DFT results

F-terminated Si(111) with one F per top-layer Si atom, etch step (*Si)3Si• + IF5(g) → (*Si)3SiF + IF4(g) (the dangling bond taking F from IF5), 1.15 nm² cell; rev-vdW-DF2//r2SCAN+rVV10 (remark: not checked against measurements); adsorption energy before reaction (negative if bound): -0.32 eV; reaction energy (from the separated reactants to the separated products): -1.89 eV; reaction energy (from the separated reactants to the adsorbed products, before desorption): -1.71 eV; desorption energy of the gaseous product: -0.17 eV
low-cristobalite SiO$_{2}$(101) with 4.9 single silanol groups per square nanometre, reaction Al-O-H* + HfCl4 → Al-O-HfCl3* + HCl (next cycle's ligand exchange; following O-H* + AlMe3 → O-AlMe2* + CH4 and then O-AlMe2* + H2O → O-AlMe(OH)* + CH4 and then O-AlMe(OH)* + H2O → O-Al(OH)2* + CH4; the grafted Al is bonded to one O and one OH of the surface), 1.63 nm² cell; rev-vdW-DF2//r2SCAN+rVV10 (remark: not checked against measurements); adsorption energy before reaction (negative if bound): -1.51 eV; reaction energy (from the separated reactants to the separated products): -0.30 eV; reaction energy (from the separated reactants to the separated products, at the best site found): -0.51 eV; reaction energy (from the separated reactants to the adsorbed products, before desorption): -0.51 eV; desorption energy of the gaseous product: 0.21 eV